{"compound": "otherwise hydrogen-terminated Ge(001) 2x1 surface", "system": "reaction GeCl4(g) → GeCl3* + Cl* (dissociative adsorption) at the two atoms of one dimer (bare Ge and bare Ge), 2.56 nm² simulation cell", "method": "transition-state theory on HSE06-D3(BJ)//r2SCAN+rVV10", "remark": "r2SCAN+rVV10 missed its lab check on barriers", "log10 of the rate of crossing the barrier in s⁻¹ (from the gas at 1 Torr, per free site, 300 °C)": 4.1, "log10 of the rate of crossing the barrier in s⁻¹ (from the gas at 1 Torr, per free site, 400 °C)": 3.8, "log10 of the rate of crossing the barrier in s⁻¹ (from the gas at 1 Torr, per free site, 500 °C)": 3.5, "log10 of the rate constant of crossing the barrier in s⁻¹ (from the adsorbed state, 300 °C)": 10.0, "log10 of the rate constant of crossing the barrier in s⁻¹ (from the adsorbed state, 400 °C)": 10.4, "log10 of the rate constant of crossing the barrier in s⁻¹ (from the adsorbed state, 500 °C)": 10.6}
{"compound": "α-cristobalite SiO2(101) with 4.9 single silanols per nm²", "system": "reaction O-SiH3* + Me2NNH2 → O-SiH2(NHNMe2)* + H2 (co-reactant's ligand exchange; following O-H* + SiH3(NiPr2) → O-SiH3* + HNiPr2; the grafted Si is bonded to one O of the surface), 1.63 nm² cell", "method": "transition-state theory on HSE06-D3(BJ)//r2SCAN+rVV10", "remark": "r2SCAN+rVV10 missed its lab check on barriers", "log10 of the rate of crossing the barrier in s⁻¹ (from the gas at 1 Torr, per free site, 100 °C)": -8.1, "log10 of the rate of crossing the barrier in s⁻¹ (from the gas at 1 Torr, per free site, 200 °C)": -6.6, "log10 of the rate of crossing the barrier in s⁻¹ (from the gas at 1 Torr, per free site, 300 °C)": -5.6, "log10 of the rate of crossing the barrier in s⁻¹ (from the gas at 1 Torr, per free site, 400 °C)": -4.9, "log10 of the rate constant of crossing the barrier in s⁻¹ (from the adsorbed state, 100 °C)": -7.3, "log10 of the rate constant of crossing the barrier in s⁻¹ (from the adsorbed state, 200 °C)": -3.4}
{"compound": "otherwise H-saturated Si(110)", "system": "reaction SiCl4(g) → SiCl3* + Cl* (dissociative adsorption) at two top atoms that face each other across a trough (bare Si and bare Si), 1.25 nm² simulation cell", "method": "transition-state theory on r2SCAN+rVV10", "remark": "this method missed its lab check on barriers", "log10 of the rate of crossing the barrier in s⁻¹ (from the gas at 1 Torr, per free site, 400 °C)": -1.3, "log10 of the rate of crossing the barrier in s⁻¹ (from the gas at 1 Torr, per free site, 600 °C)": -0.4, "log10 of the rate of crossing the barrier in s⁻¹ (from the gas at 1 Torr, per free site, 800 °C)": 0.1, "log10 of the rate of crossing the barrier in s⁻¹ (from the gas at 1 Torr, per free site, 1000 °C)": 0.5, "log10 of the rate constant of crossing the barrier in s⁻¹ (from the adsorbed state, 400 °C)": 7.4, "log10 of the rate constant of crossing the barrier in s⁻¹ (from the adsorbed state, 600 °C)": 8.6}
{"compound": "β-Si3N4(0001) (θ_F = 6.0 nm⁻², θ_NH = 6.0 nm⁻²)", "system": "ligand transfer F* + SiCl(CH3)3 → Cl* + SiF(CH3)3, which hands Cl to a top Si atom (originally bonded to 3 N and 1 F), in-plane supercell area: 1.50 nm2", "method": "transition-state theory on ωB97M-V//r2SCAN+rVV10 with a CCSD(T) cluster correction", "remark": "r2SCAN+rVV10 missed its lab check on barriers", "log10 of the rate of crossing the barrier in s⁻¹ (from the gas at 1 Torr, per free site, 150 °C)": -25.9, "log10 of the rate of crossing the barrier in s⁻¹ (from the gas at 1 Torr, per free site, 250 °C)": -21.0, "log10 of the rate of crossing the barrier in s⁻¹ (from the gas at 1 Torr, per free site, 350 °C)": -17.6, "log10 of the rate constant of crossing the barrier in s⁻¹ (from the adsorbed state, 150 °C)": -19.5, "log10 of the rate constant of crossing the barrier in s⁻¹ (from the adsorbed state, 250 °C)": -13.7, "log10 of the rate constant of crossing the barrier in s⁻¹ (from the adsorbed state, 350 °C)": -9.8}